{"compound": "AuCs2H5", "space_group": "I4mm, No. 107", "system": "Rb(Cs), substituted fraction x = 1/8", "method": "r2SCANh", "calculated gap between filled and empty levels [eV]": 2.206}
{"compound": "Hg2SeTe", "space_group": "R3m", "method": "r2SCAN", "calculated gap between filled and empty levels [eV]": 0.000}
{"compound": "ZnHg2CdTe4", "space_group": "P-42m, No. 111", "system": "V(Cd) (q = 0), 32-atom host supercell", "method": "SOGGA", "calculated gap between filled and empty levels [eV]": 0.000}
{"compound": "PtCaAs", "space_group": "Pmc21, No. 26", "method": "r2SCAN", "calculated gap between filled and empty levels [eV]": 0.000}